{"compound": "MgO2", "space_group": "Pa-3, No. 205", "system": "Ru_Mg, 1-in-8 replacement", "method": "revTPSS", "calculated energy gap between occupied and unoccupied states [eV]": 0.548}
{"compound": "(110)-oriented VRh8 surface", "space_group": "I4/mmm, No. 139", "system": "11.3 Å thick", "method": "HSEsol", "calculated bandgap [eV]": 0.0}
{"compound": "BaHfWN4", "space_group": "P21/m", "system": "(110) surface, 7.9 Å film", "method": "HSE06", "ionization energy [eV]": 4.3}
{"compound": "RbNaZnS2", "space_group": "C2/c, No. 15", "system": "neutral V_Rb, 30-atom supercell", "method": "r2SCAN+D3(BJ)", "remark": "doubtful: the moment doesn't fit the electron count, so bands are partly filled on this k-mesh", "total spin moment per cell [Bohr magnetons]": 0.797, "largest atomic spin magnetic moment [Bohr magnetons]": 0.062}
{"compound": "(100)-oriented Pt2NiCu3 surface", "space_group": "C2/m, No. 12", "system": "3.9 Å thick", "method": "HSE12s", "remark": "doubtful: it includes the strain energy of another functional's geometry", "surface energy per unit area [J/m2]": 1.8}
{"compound": "Ta2TiSiC4", "space_group": "P3m1", "system": "W substituting for Ta (site 1 of 2), 1 in 8", "method": "AM05", "remark": "doubtful: it includes the strain energy of another functional's geometry", "energy of substitution [eV]": 1.2}
{"compound": "Zr3O2", "space_group": "R-3c", "system": "(10-11) surface, 11.5 Å film", "method": "HSE06", "mean density of states in a window of roughly ±0.2 eV centred on EF [states/eV per atom]": 0.362}
{"compound": "(001)-oriented Cs2IrOCl5 surface", "space_group": "Cmcm, No. 63", "system": "17.3 Å thick", "method": "r²SCAN", "CBM depth below vacuum [eV]": 5.1}